{"compound": "CsCl", "space_group": "P63/mmc", "method": "PW91", "remark": "doubtful: it includes the strain energy of another functional's geometry", "relative energy E_rel vs. the CsCl-type polymorph [meV per atom]": -20.77}